Crystal  Symmetry  Method  Result
Ni3PdSe8  C2/m  r2SCAN+rVV10  unscreened Drude plasma energy 2.88 eV; minimum unscreened ħω_p over polarizations 2.67 eV; lowest plasmon frequency 20.23 eV; localised surface plasmon Q factor (−ε1/ε2) for 633 nm light 0.04; total solar absorptance of an opaque surface 47 %; luminous transmittance T_lum for a 10 nm thin film 24 %
Zr3Ta2C5  R-3m  r²SCAN  unscreened Drude plasma energy 5.16 eV; lowest plasmon frequency 17.62 eV; total solar absorptance of an opaque surface 49 %; luminous transmittance T_lum for a 10 nm thin film 49 %; width of the photon-energy range with hyperbolic dispersion 0.00 eV; average interband dielectric loss factor ε″ over the 800–2500 nm band 12
BaPdAuGaSn  P4/nmm  r²SCAN  unscreened Drude plasma energy 4.46 eV; minimum unscreened ħω_p over polarizations 2.32 eV; lowest plasmon frequency 11.50 eV; localised surface plasmon Q factor (−ε1/ε2) for 633 nm light 0.63; total solar absorptance of an opaque surface 36 %; luminous transmittance T_lum for a 10 nm thin film 32 %
Au4GaSn  C2/m  r²SCAN  unscreened Drude plasma energy 7.62 eV; minimum unscreened ħω_p over polarizations 6.22 eV; lowest plasmon frequency 10.51 eV; localised surface plasmon Q factor (−ε1/ε2) for 633 nm light 0.81; total solar absorptance of an opaque surface 24 %; luminous transmittance T_lum for a 10 nm thin film 25 %
Ti2Cu3Al  P6_3/mmc  r²SCAN  unscreened Drude plasma energy 3.98 eV; minimum unscreened ħω_p over polarizations 3.77 eV; lowest plasmon frequency 14.97 eV; localised surface plasmon Q factor (−ε1/ε2) for 633 nm light 0.28; total solar absorptance of an opaque surface 38 %; luminous transmittance T_lum for a 10 nm thin film 25 %
Sc6Pd5Ge  Immm  r²SCAN  unscreened Drude plasma energy 4.41 eV; minimum unscreened ħω_p over polarizations 4.07 eV; lowest plasmon frequency 12.38 eV; localised surface plasmon Q factor (−ε1/ε2) for 633 nm light 0.57; total solar absorptance of an opaque surface 41 %; luminous transmittance T_lum for a 10 nm thin film 55 %
Hf2TaB6  P6/mmm  r²SCAN  unscreened Drude plasma energy 6.99 eV; lowest plasmon frequency 22.65 eV; localised surface plasmon Q factor (−ε1/ε2) for 633 nm light 0.10; total solar absorptance of an opaque surface 38 %; luminous transmittance T_lum for a 10 nm thin film 31 %; width of the photon-energy range with hyperbolic dispersion 0.00 eV
Li2Mg6Au  P-3m1  r²SCAN  unscreened Drude plasma energy 6.41 eV; minimum unscreened ħω_p over polarizations 6.12 eV; lowest plasmon frequency 10.35 eV; localised surface plasmon Q factor (−ε1/ε2) for 633 nm light 1.1; total solar absorptance of an opaque surface 24 %; luminous transmittance T_lum for a 10 nm thin film 21 %
MnCoAs2  P-3m1  r²SCAN  unscreened Drude plasma energy 4.85 eV; minimum unscreened ħω_p over polarizations 4.29 eV; lowest plasmon frequency 19.49 eV; localised surface plasmon Q factor (−ε1/ε2) for 633 nm light 0.05; total solar absorptance of an opaque surface 43 %; luminous transmittance T_lum for a 10 nm thin film 26 %
Ca2Ir4GeP3  P-4m2  r²SCAN  unscreened Drude plasma energy 3.71 eV; minimum unscreened ħω_p over polarizations 1.84 eV; lowest plasmon frequency 19.87 eV; localised surface plasmon Q factor (−ε1/ε2) for 633 nm light 0.22; total solar absorptance of an opaque surface 44 %; luminous transmittance T_lum for a 10 nm thin film 35 %
Ta3C  Pmmn  r²SCAN  unscreened Drude plasma energy 3.87 eV; minimum unscreened ħω_p over polarizations 2.88 eV; lowest plasmon frequency 21.64 eV; total solar absorptance of an opaque surface 44 %; luminous transmittance T_lum for a 10 nm thin film 21 %; width of the photon-energy range with hyperbolic dispersion 0.00 eV
Ti6PdSb2  P-62m  r²SCAN  unscreened Drude plasma energy 2.92 eV; minimum unscreened ħω_p over polarizations 1.46 eV; lowest plasmon frequency 16.83 eV; localised surface plasmon Q factor (−ε1/ε2) for 633 nm light 0.07; total solar absorptance of an opaque surface 42 %; luminous transmittance T_lum for a 10 nm thin film 24 %